With PBEsol, we obtain for 2H-Ag(0001) (4.7 Å slab) a near-Fermi-level density of states (DOS, window half-width ≈ 0.2 eV) of 0.300 states/eV per atom.

Calculations on the (100) surface of AgCuIn4 (I422) (6.8 Å film) with PBEsol yield a surface energy of 0.65 J m⁻².

With PBEsol, we obtain for Pb3SSeTe(1 0 0) (I4mm) (6.5 Å slab) a surface energy of 0.43 J m⁻².

Calculations on an In_{Hf} center in HfTe2 (P-3m1) (site fraction 1/9) with LDA yield a near-Fermi-level density of states (DOS, window half-width ≈ 0.4 eV) of 0.327 states/eV per atom.

With PET-OMat-S (machine-learned potential), we obtain for CaPd2As2(1 0 0) (I4/mmm) (4.3 Å slab) a surface energy of 0.63 J m⁻².

Calculations on the (100) surface of SnSiO4 (P-421m) (6.8 Å film) with PBE yield an IP of 7.66 eV.

With PBE, we obtain for Al(1 1 1) (21.0 Å slab) an average nearest-neighbour interatomic distance of 2.858 Å, a film thickness (nucleus to nucleus) of 18.81 Å and a smallest interatomic separation of 2.858 Å.

Calculations on the (11-20) surface of TaPbSe2 (P-6m2) (8.5 Å film) with PBEsol (remark: doubtful) yield a near-Fermi-level density of states (DOS, window half-width ≈ 0.2 eV) of 0.459 states/eV per atom.

Calculations on CsCl-type NiAl with r2SCAN yield a near-Fermi-level density of states (DOS, window half-width ≈ 0.4 eV) of 0.416 states/eV per atom.

Calculations on a nanosheet of tetradymite-type Bi2Se2Te (2 ML) with r2SCAN+D4 yield an IP of 5.70 eV.

Calculations on Zn3CdO4 (Pm-3m) with SevenNet-l3i5 (machine-learned potential) (remark: doubtful: the cell and its end members may not have kept one structure) yield an E_mix (ref. CdO and ZnO, both Fm-3m) of 88.43 meV per atom.

Calculations on a nanosheet of WMoSSe3 (Pmn2_1) (4 ML) with HSE06@PBE (remark: doubtful) yield an IP of 4.37 eV.

With PBEsol+D3, we obtain for a N_{C} center in Al2CS (R3m) (1 in every 7, with -3.6% equibiaxial strain parallel to (0001) in the ordered crystal's frame) (remark: doubtful: it includes the strain energy of another functional's geometry) a substitutional energy of -2.91 eV.

With WC, we obtain for a slab model of the (0001) surface of TaGe2 (≈9-Å-thick layer) a near-Fermi-level density of states (DOS, window half-width ≈ 0.2 eV) of 0.795 states/eV per atom.

Calculations on ZrTa3C4 (Pm-3m) with LDA (remark: doubtful: it includes the strain energy of another functional's geometry) yield a formation energy from the elements of -0.73 eV atom⁻¹.

Calculations on a nanosheet of ZrSeTe (P3m1) (3 ML) with PBE+D3(BJ) (remark: doubtful) yield a work function of 4.99 eV.